| Compound | Space group | Functional | E_form [eV per atom] | observed |
|---|---|---|---|---|
| NaTlHg2F6 | No. 146 | r²SCAN+rVV10 | -1.95 | - |
| La3ZrSb5 | No. 193 | r²SCAN+rVV10 | -1.25 | - |
| Ni3O3(OH) | No. 12 | r²SCAN+U | -1.07 | - |
| Na2SnBr6 | P-31m | vdW-DF3-opt2 | -1.06 | - |
| InSnTe | No. 129 | r²SCAN+rVV10 | -0.10 | - |
| Ca3BN3 | No. 123 | r²SCANh | -1.25 | - |
| Na2Te2O5 | No. 15 | r²SCAN+rVV10 | -1.49 | - |
| Cs3PtI | R3c | r²SCAN+rVV10 | -0.69 | - |
| ordered PbHf0.5Ti0.5O3 | No. 99 | r²SCANh | -2.65 | - |
| Ba2AgO2Cl | No. 194 | r²SCAN+rVV10 | -2.27 | - |
| Ag2AuIn4Sn2 | I4/mmm | r²SCAN | -0.08 | - |
| Tl2Pb(SeO4)2 | No. 166 | r²SCAN | -0.98 | - |
| FeTa2Se6 | No. 63 | r²SCAN+rVV10 | -0.72 | - |
| Ge2Sb2Te5 | No. 156 | r²SCAN | -0.07 | Ge2Sb2Te5 (layered tetradymite-like, P-3m1): formation enthalpy -96.16 kJ/mol, or -0.1107 eV/atom (298 K, silver-saturated, extrapolated from 455-505 K, EMF of galvanic cells) |
| Cs2SbBrCl6 | No. 225 | r²SCAN+rVV10 | -1.46 | - |
| Cs3Ag3P2 | No. 166 | r²SCAN | -0.41 | - |